DFT results

[PBEsol] Nb2FeC (space group R-3m): density = 7.96 g/cm^3, energy relative to competing phases = 259 meV per atom, total DOS at the Fermi energy = 0.58 per eV per atom
[r2SCAN+rVV10] ZrSn2Se6 (space group R-3m): formation energy per atom = -0.8 eV atom⁻¹